DFT results

| formula | space group | system | method | surface formation energy [J/m^2] |
|---|---|---|---|---|
| Zr5N2 | C2/c | (331) surface | r2SCAN | 2.1 |